Simulation summary

formula; symmetry; case; theory; remark; result
HCO on CH2CHCH2/Rh(211) at a precoverage of 2.8 CH2CHCH2/nm²; -; 1.07 nm² cell; RPBE//rev-vdW-DF2; "the same calculation in rev-vdW-DF2 missed its lab check on clean surfaces; an adsorbed state may be short-lived"; "ΔEf (vs. CH4(g), H2O(g), H2(g)) 2.11 eV; shift in adsorption energy vs. the clean surface (positive if weaker) 0.21 eV"
non-crystalline HfSiO4; -; reaction Si-O + H2S → Si-SH + H-O of one molecule with one Si-O bond, at one 1.61 Å bond picked for a low transition state and for a low product, with the attacked Si bonded to 4 O, and the leaving O to 1 Si and 1 Hf at an angle of 137° to the bond; rev-vdW-DF2 on r2SCAN+rVV10 geometries; "not checked against measurements; a learned potential made the glass; other bonds change too; the search is unsure in glasses with a metal"; reactant complex energy with respect to the isolated molecule and the empty glass -0.48 eV
non-crystalline GeSe; -; reaction Ge-Se + NH3 → Ge-NH2 + H-Se of one molecule with one Ge-Se bond, at one 2.4 Å bond picked as typical, with the attacked Ge bonded to 2 Se and 2 Ge, and the leaving Se to 2 Ge at an angle of 94° to the bond; r2SCAN+rVV10; "a learned potential made the glass; other bonds change too; a higher saddle may lie on the way"; zero-point energy correction to the transition-state energy relative to the free gas and the empty glass -0.06 eV
amorphous In-Ga-Zn-O (In:Ga:Zn = 2:1:1); -; "O atom (bonded to 2 In and 1 Zn; 3.25 Å from the defect) at interstitial H (charge -1; as a hydroxyl; nearest metals Zn at 2.4 Å, Zn at 2.4 Å, Ga at 2.8 Å, In at 2.9 Å and Ga at 3.0 Å)"; DFT-r2SCAN; "not checked against measurements; a learned potential made the glass; it may ionize in a larger cell; metals trap two of the electrons, and in HSE06 such forms are almost never as stable as charge +1; without the cell's charged background, about 0.2 eV higher per unit of positive charge; with the core hole its sign may differ"; "initial-state O 1s binding energy relative to the average for oxygen in the defect-free film -0.38 eV; initial-state O 1s core-level binding energy shift relative to the same atom in the defect-free structure -0.27 eV"
an antiparallel bilayer of CdI2-type ZnCl2 on PtS2 with its upper layer shifted 5/6 of the cell's long diagonal from AbC CbA stacking; -; sites lettered from the bottom, anions in capitals, strained to a common lattice, AbC AcB is at 1/3; r2SCAN+rVV10; not checked against measurements; "energy measured from that of the AbC AcB stacking sequence 35.84 meV per unit cell; interlayer separation measured between the facing planes of atoms 3.454 angstrom; electrostatic potential step Δφ across the slab (vacuum above minus below) 90.5 mV"
wurtzite GaN; P63mc; Cd on Ga's site next to S on N's site, charge 0, Cs symmetry; RPBE at r2SCAN's lattice; -; average S–Ga bond length over 3 bonds to the defect S 2.222 angstrom
pristine Si(001)(2×1); -; "band of the antisymmetric Si-C stretch of C bonded to four Si (mixed with the rock of SiH3 bonded to Si; rock of SiH2 bonded to C and Si; the lower in wavenumber of 2 such; one mode per cell) at the reacting site after the step Si2H6(g) → Si2H5* + H* (at the two atoms of one dimer (bare Si and bare C)), 2.4 nm² cell"; r2SCAN+rVV10; "the product may have lower forms; less sure, as it couples to atoms that were held"; "harmonic vibrational wavenumber ν̃ 527 cm-1; harmonic frequency ω of the deuterated analog (D for H) 424 cm-1"
IrSi; #62; iodine in an interstitial position, another low site, I takes a site of Si and pushes that atom out, I next to 6 Ir and 3 Si, host Si displaced off the lattice sites, 0.13 Å from the nearest ideal Si site; DFT-r2SCAN; -; "minimum I-Ir distance 2.56 angstrom; minimum I-Si distance 2.93 angstrom"
CH3F/m-HfO2(-111) (clean surface); -; coverage 0.76 per nm², intact; r2SCAN+rVV10; -; "total Bader charge summed over the adsorbate atoms, net of nuclear charge 0.00 e; adsorption-induced vacuum level shift -0.52 eV"
interstitial H atom at the NiAl(110) / N-terminated wz-AlN(000-1) coincidence heterointerface; -; one solute atom per 0.93 nm², matched at 8:11 surface cells, rotated by 12.4°, AlN strained by 3.7% and -2.7%; RPBE; "not checked against measurements; an idealized interface, with no sites tried inside the AlN"; segregation energy at the most stable site, relative to an interstitial site in bulk NiAl (negative = favourable) -0.77 eV
OH-terminated β-Ga2O3(010) with 5.8 terminal OH/nm² plus 5.8 bridging OH/nm²; -; "reaction O-ZnCl* + H2O → O-Zn(OH)* + HCl (co-reactant's ligand exchange; following O-H* + ZnCl2 → O-ZnCl* + HCl; the grafted Zn is bonded to one O and two OH of the surface), 1.37 nm² cell"; r2SCAN+rVV10; the reference surface relaxed to a lower form; length of the newly formed Zn-O bond in the product 1.92 angstrom
amorphous In-Ga mixed oxide with a molar In-to-Ga ratio of 1:5; -; "O atom (bonded to 3 Ga; 2.81 Å from the defect) at interstitial H (charge -1; as H on metal; nearest metals Ga at 1.5 Å, In at 2.3 Å, Ga at 2.3 Å, Ga at 3.5 Å and Ga at 3.5 Å)"; LAK on r2SCAN geometries; "such values missed their lab check; a learned potential made the glass; usually not the lowest form at this charge; includes a lasting rearrangement of the glass"; nuclear quadrupole coupling constant C_Q of ¹⁷O 5.43 MHz